Simulation summary

r2SCAN predicts that monoclinic O7 S2 Zn1 (space group #5) has an energy of formation of -1.42 eV per atom.